Simulation summary

formula, space group, system, theory, remark, density of states within about 0.4 eV of the Fermi level [states/eV per atom]
SnSTe, P3m1, -, PBE+D3(BJ), -, 0.387
tantalum(IV) selenide, -, free-standing 2D crystal, GGA-PBEsol, -, 0.498
CoPdTe4, P2/m, -, LDA, -, 0.448
Al2PtRu, Fm-3m, "gallium atom occupying an aluminum lattice site, x_Ga = 25%", LDA, -, 0.383
Hf3SSe4Te, P3m1, "Br substituting for Te, 1 in 4", r²SCAN, doubtful, 0.145
silver tin diselenide, R-3m, -, LDA, -, 0.238
ordered Ta0.5Nb0.5P, Pmm2, "hafnium atom occupying a tantalum lattice site (site 3 of 4), x_Hf = 25%", GGA-PBE, -, 0.335
Cd2NF, R-3m, -, LDA, doubtful, 0.129
half-Heusler SnAuMg, -, "neutral missing tin atom, 24-atom host supercell", GGA-PBE, doubtful, 0.349
TaWS4, P-3m1, "neutral W vacancy, 36-atom cell", PBE+D3(BJ), -, 0.370
IrWO6, P4/mmm, -, GGA-PBEsol, -, 0.408
AlHf2, I4/mcm, -, AM05, -, 0.990